Simulation summary

r2SCAN run on TaVO5 (space group P4/n), at 600 K finished: frequency below which heat is carried (50%) = 68 cm-1, frequency below which heat is carried (90%) = 324 cm-1
r²SCAN+rVV10 run on monoclinic Rb3Ce2YTe6 (space group C2/m), at T = 600 K finished: frequency below which heat is carried (50%) = 42 cm-1, frequency below which heat is carried (90%) = 80 cm-1